DFT results

compound & symmetry & theory & threshold energy for direct absorption of 1 per micrometer [eV] & theoretical onset energy in excess of the band gap Eg [eV] & threshold energy for direct absorption of 10 per micrometer [eV] & direct optical absorption coefficient α at λ = 589 nm [per μm] & ideal solar cell efficiency for a 0.5 μm thick absorber with direct absorption only [%] \\
\hline
BaLa2NiO5 & Immm & r²SCAN+U shifted to the HSE06 gap & 4.46 & 0.94 & 4.97 & 0.00 & 0.0 \\
BaSr2PbF8 & I4/mmm & r²SCAN shifted to the HSE06 gap + spin-orbit coupling & 6.33 & 0.11 & 6.33 & 0.00 & 0.0 \\
CaMgP2O7 & P-1 & r²SCAN shifted to the HSE06 gap & 8.05 & 0.84 & 8.98 & 0.00 & 0.0 \\
orthorhombic C₈H₄N₄O₂Pb & C222₁, orthorhombic & r²SCAN+rVV10 shifted to the HSE06 gap & 4.62 & 0.05 & 4.66 & 0.00 & 0.0 \\
BaPdF4 & Fddd & r²SCAN shifted to the HSE06 gap & 3.63 & 0.12 & 3.67 & 0.00 & 0.7 \\
US2O9 & P-1 & r²SCAN shifted to the HSE06 gap & 4.70 & 0.06 & 4.94 & 0.00 & 0.0 \\
orthorhombic RbLi₆(BO₃)₂F & Pnma, orthorhombic & r²SCAN shifted to the HSE06 gap & 7.18 & 0.96 & 8.56 & 0.00 & 0.0 \\
tetragonal K₅AgO₂S & P4/mmm, tetragonal & r²SCAN+rVV10 shifted to the HSE06 gap & 3.42 & 0.49 & 4.10 & 0.00 & 1.5 \\
NaTlNiCl6 & P-31c & r²SCAN+U+rVV10 shifted to the HSE06 gap & 3.69 & 0.18 & 3.85 & 0.00 & 0.7 \\
monoclinic CsRb₃P₂O₇ & C2/m, monoclinic & r²SCAN shifted to the HSE06 gap & 7.63 & 1.38 & 8.02 & 0.00 & 0.0 \\
rhombohedral BaBi₃Fe₃TiO₁₂ & R3, rhombohedral & r²SCAN+U shifted to the HSE06 gap & 3.61 & 0.07 & 3.83 & 0.00 & 0.8 \\
monoclinic HfSnF₆ & C2/m, monoclinic & r²SCAN shifted to the HSE06 gap & 5.80 & 0.02 & 6.05 & 0.00 & 0.0 \\
monoclinic Mg(HSeO₃)₂ & P2₁/c, monoclinic & r²SCAN shifted to the HSE06 gap & 6.14 & 0.20 & 6.32 & 0.00 & 0.0 \\
monoclinic CdHF₃ & P2₁/c, monoclinic & r²SCAN shifted to the HSE06 gap & 6.51 & 0.44 & 7.21 & 0.00 & 0.0 \\
orthorhombic SrMg₂CrN₄ & Pmn2₁, orthorhombic & r²SCAN shifted to the HSE06 gap & 2.99 & 0.26 & 3.07 & 0.00 & 4.4 \\
monoclinic C₆H₁₈Cl₂O₆P₂Pd & Cc, monoclinic & r²SCAN+rVV10 shifted to the HSE06 gap & 4.57 & 0.02 & 4.60 & 0.00 & 0.0 \\